With r2SCAN, we obtain for Ru3Sc3GeAs2 [P-62m] a reflectance (450 nm) of 48 %, a reflectance (550 nm) of 45 %, a reflectance (633 nm) of 49 % and a reflectance (650 nm) of 50 %.
With r2SCAN, we obtain for Zn4AgY [P6/mmm] a reflectance (450 nm) of 47 %, a reflectance (550 nm) of 68 %, a reflectance (633 nm) of 76 % and a reflectance (650 nm) of 77 %.
With r2SCAN, we obtain for PdNiHf2 [C2/m] a reflectance (450 nm) of 47 %, a reflectance (550 nm) of 50 %, a reflectance (633 nm) of 54 % and a reflectance (650 nm) of 54 %.
Calculations on Mg3Pd [Pmmn] with r2SCAN yield a reflectance (450 nm) of 63 %, a reflectance (550 nm) of 70 %, a reflectance (633 nm) of 68 % and a reflectance (650 nm) of 68 %.
Calculations on AlAu3Sc [C2/m] with r2SCAN yield a reflectance (450 nm) of 53 %, a reflectance (550 nm) of 56 %, a reflectance (633 nm) of 58 % and a reflectance (650 nm) of 58 %.
With r2SCAN, we obtain for MgRh3 [Imm2] a reflectance (450 nm) of 70 %, a reflectance (550 nm) of 71 %, a reflectance (633 nm) of 70 % and a reflectance (650 nm) of 70 %.
With r2SCAN, we obtain for Mn4Ti3Hf [P4/mmm] a reflectance (450 nm) of 40 %, a reflectance (550 nm) of 38 %, a reflectance (633 nm) of 39 % and a reflectance (650 nm) of 39 %.
Calculations on Sn3Rh2MgCa2 [Cm] with r2SCAN yield a reflectance (450 nm) of 43 %, a reflectance (550 nm) of 47 %, a reflectance (633 nm) of 47 % and a reflectance (650 nm) of 47 %.